compound	space group	case	theory	result
SbSe$_{2}$	P$\bar{3}$m1, #164	atomically thin sheet, 1 monolayer	rev-vdW-DF2	DOS near E$_{F}$ (about ±0.2 eV) 0.673 states/eV per atom
NaAlSe2	C2/m	neutral Al vacancy, 32-atom cell, from the pure elements	DFT-PBEsol	ΔE$_{f}$ 4.5 eV